MnCuPt<sub>8</sub>Pd<sub>6</sub> in No. 65; DFT-PBEsol; formation energy from the elements -0.1 eV per atom